{"formula": "CuPtAsSe2", "sg": "Cmc2_1", "xc": "r2SCAN", "average QTAIM atomic volume of Cu [Å³]": 14.2, "average QTAIM atomic volume of Pt [Å³]": 19.2, "average QTAIM atomic volume of As [Å³]": 17.4, "average QTAIM atomic volume of Se [Å³]": 23.3}
{"formula": "Gd5O4(TeO3)2Br3", "sg": "C2/m", "xc": "r2SCAN", "average QTAIM atomic volume of Gd [Å³]": 15.0, "average QTAIM atomic volume of Te [Å³]": 18.7, "average QTAIM atomic volume of Br [Å³]": 35.5, "average QTAIM atomic volume of O [Å³]": 14.1}
{"formula": "SrMg2N2", "sg": "P-3m1", "xc": "r2SCAN", "average QTAIM atomic volume of Sr [Å³]": 17.2, "average QTAIM atomic volume of Mg [Å³]": 5.5, "average QTAIM atomic volume of N [Å³]": 21.8}
{"formula": "CaAg2ZnGa", "sg": "Imm2", "xc": "r2SCAN", "average QTAIM atomic volume of Ca [Å³]": 14.9, "average QTAIM atomic volume of Ag [Å³]": 23.7, "average QTAIM atomic volume of Zn [Å³]": 19.1, "average QTAIM atomic volume of Ga [Å³]": 20.5}
{"formula": "EuPd3", "sg": "Pm-3m", "xc": "r2SCAN", "average QTAIM atomic volume of Eu [Å³]": 15.8, "average QTAIM atomic volume of Pd [Å³]": 18.6}
{"formula": "Y2MgRuC", "sg": "P4/mmm", "xc": "r2SCAN", "average QTAIM atomic volume of Y [Å³]": 17.2, "average QTAIM atomic volume of Mg [Å³]": 20.4, "average QTAIM atomic volume of Ru [Å³]": 31.3, "average QTAIM atomic volume of C [Å³]": 13.2}
{"formula": "γ-Na2BeF4", "sg": "Pnma", "xc": "r2SCAN", "average QTAIM atomic volume of Na [Å³]": 8.3, "average QTAIM atomic volume of Be [Å³]": 1.3, "average QTAIM atomic volume of F [Å³]": 16.7}
{"formula": "TiV2Ga", "sg": "Cmcm", "xc": "r2SCAN", "average QTAIM atomic volume of Ti [Å³]": 11.9, "average QTAIM atomic volume of V [Å³]": 13.1, "average QTAIM atomic volume of Ga [Å³]": 21.0}
{"formula": "V12Zn3Al", "sg": "Pmmm", "xc": "r2SCAN", "average QTAIM atomic volume of V [Å³]": 13.0, "average QTAIM atomic volume of Zn [Å³]": 16.5, "average QTAIM atomic volume of Al [Å³]": 15.2}
{"formula": "C4H4Ag2O4S", "sg": "P2_1/c", "xc": "r2SCAN+rVV10", "average QTAIM atomic volume of Ag [Å³]": 19.4, "average QTAIM atomic volume of H [Å³]": 5.2, "average QTAIM atomic volume of C [Å³]": 6.7, "average QTAIM atomic volume of O [Å³]": 14.2, "average QTAIM atomic volume of S [Å³]": 18.0}
{"formula": "Pd8ZnAs2", "sg": "Cm", "xc": "r2SCAN", "average QTAIM atomic volume of Pd [Å³]": 16.0, "average QTAIM atomic volume of Zn [Å³]": 12.0, "average QTAIM atomic volume of As [Å³]": 14.2}
{"formula": "Zr2FePt9", "sg": "P4/mmm", "xc": "r2SCAN", "average QTAIM atomic volume of Zr [Å³]": 11.3, "average QTAIM atomic volume of Fe [Å³]": 9.9, "average QTAIM atomic volume of Pt [Å³]": 17.4}
{"formula": "LaY2Mg3", "sg": "P4/mmm", "xc": "r2SCAN", "average QTAIM atomic volume of La [Å³]": 32.4, "average QTAIM atomic volume of Y [Å³]": 24.2, "average QTAIM atomic volume of Mg [Å³]": 31.0}
{"formula": "fluoranil", "sg": "P2_1/c", "xc": "r2SCAN+rVV10", "average QTAIM atomic volume of C [Å³]": 7.3, "average QTAIM atomic volume of O [Å³]": 16.4, "average QTAIM atomic volume of F [Å³]": 15.0}
{"formula": "Y3Ag4", "sg": "I4/mmm", "xc": "r2SCAN", "average QTAIM atomic volume of Y [Å³]": 19.0, "average QTAIM atomic volume of Ag [Å³]": 25.5}
{"formula": "K2TlUTe4", "sg": "P2/m", "xc": "r2SCAN+rVV10", "average QTAIM atomic volume of K [Å³]": 22.9, "average QTAIM atomic volume of Tl [Å³]": 29.0, "average QTAIM atomic volume of U [Å³]": 23.0, "average QTAIM atomic volume of Te [Å³]": 49.2}
{"formula": "Ni14PdPt", "sg": "Amm2", "xc": "r2SCAN", "average QTAIM atomic volume of Ni [Å³]": 10.8, "average QTAIM atomic volume of Pd [Å³]": 13.9, "average QTAIM atomic volume of Pt [Å³]": 16.0}
{"formula": "C4H16Cl2N8NiS4", "sg": "I4", "xc": "r2SCAN+rVV10", "average QTAIM atomic volume of Ni [Å³]": 10.6, "average QTAIM atomic volume of C [Å³]": 6.9, "average QTAIM atomic volume of N [Å³]": 17.0, "average QTAIM atomic volume of H [Å³]": 3.2, "average QTAIM atomic volume of S [Å³]": 26.6, "average QTAIM atomic volume of Cl [Å³]": 28.8}
{"formula": "K2NpPuS4", "sg": "P2/m", "xc": "r2SCAN+rVV10", "average QTAIM atomic volume of K [Å³]": 21.0, "average QTAIM atomic volume of Np [Å³]": 21.2, "average QTAIM atomic volume of Pu [Å³]": 20.9, "average QTAIM atomic volume of S [Å³]": 32.8}
{"formula": "TlFeIrO6", "sg": "P312", "xc": "r2SCAN+U", "average QTAIM atomic volume of Tl [Å³]": 16.0, "average QTAIM atomic volume of Fe [Å³]": 7.4, "average QTAIM atomic volume of Ir [Å³]": 10.7, "average QTAIM atomic volume of O [Å³]": 12.4}
{"formula": "ZrNbSe4", "sg": "C2/m", "xc": "r2SCAN+rVV10", "average QTAIM atomic volume of Zr [Å³]": 13.2, "average QTAIM atomic volume of Nb [Å³]": 13.7, "average QTAIM atomic volume of Se [Å³]": 28.8}
{"formula": "UPdAs2", "sg": "P4/nmm", "xc": "r2SCAN", "average QTAIM atomic volume of U [Å³]": 19.6, "average QTAIM atomic volume of Pd [Å³]": 16.6, "average QTAIM atomic volume of As [Å³]": 20.6}
{"formula": "Nb3P6TeO24", "sg": "R3", "xc": "r2SCAN", "average QTAIM atomic volume of Nb [Å³]": 9.4, "average QTAIM atomic volume of P [Å³]": 2.8, "average QTAIM atomic volume of Te [Å³]": 13.6, "average QTAIM atomic volume of O [Å³]": 16.5}
{"formula": "Rb5SbO4Cl2", "sg": "Amm2", "xc": "r2SCAN+rVV10", "average QTAIM atomic volume of Rb [Å³]": 27.1, "average QTAIM atomic volume of Sb [Å³]": 14.2, "average QTAIM atomic volume of O [Å³]": 20.7, "average QTAIM atomic volume of Cl [Å³]": 35.1}
{"formula": "ordered Zr0.5Ti0.5O2", "sg": "P2_12_12", "xc": "r2SCAN", "average QTAIM atomic volume of Zr [Å³]": 10.0, "average QTAIM atomic volume of Ti [Å³]": 7.1, "average QTAIM atomic volume of O [Å³]": 12.8}
{"formula": "RbAgHfF6", "sg": "P-31c", "xc": "r2SCAN", "average QTAIM atomic volume of Rb [Å³]": 28.0, "average QTAIM atomic volume of Ag [Å³]": 21.7, "average QTAIM atomic volume of Hf [Å³]": 9.8, "average QTAIM atomic volume of F [Å³]": 17.6}
{"formula": "La2IrAgZn", "sg": "P2_1/m", "xc": "r2SCAN", "average QTAIM atomic volume of La [Å³]": 24.4, "average QTAIM atomic volume of Ir [Å³]": 26.7, "average QTAIM atomic volume of Ag [Å³]": 29.9, "average QTAIM atomic volume of Zn [Å³]": 18.3}
{"formula": "TiNi5Sb", "sg": "P4/mmm", "xc": "r2SCAN", "average QTAIM atomic volume of Ti [Å³]": 8.8, "average QTAIM atomic volume of Ni [Å³]": 12.6, "average QTAIM atomic volume of Sb [Å³]": 20.7}
{"formula": "β-mercuric iodate", "xc": "r2SCAN+rVV10", "average QTAIM atomic volume of Hg [Å³]": 18.2, "average QTAIM atomic volume of I [Å³]": 15.9, "average QTAIM atomic volume of O [Å³]": 14.9}
{"formula": "RhSi4P4", "sg": "P1", "xc": "r2SCAN", "average QTAIM atomic volume of Rh [Å³]": 18.3, "average QTAIM atomic volume of Si [Å³]": 10.5, "average QTAIM atomic volume of P [Å³]": 23.1}
{"formula": "Ba8AsP3I4", "sg": "R-3m", "xc": "r2SCAN+rVV10", "average QTAIM atomic volume of Ba [Å³]": 30.3, "average QTAIM atomic volume of As [Å³]": 47.2, "average QTAIM atomic volume of P [Å³]": 44.8, "average QTAIM atomic volume of I [Å³]": 55.1}
{"formula": "C14H12CoN4O2", "sg": "C2/c", "xc": "r2SCAN+rVV10", "average QTAIM atomic volume of Co [Å³]": 11.9, "average QTAIM atomic volume of C [Å³]": 9.5, "average QTAIM atomic volume of O [Å³]": 19.4, "average QTAIM atomic volume of N [Å³]": 16.3, "average QTAIM atomic volume of H [Å³]": 6.2}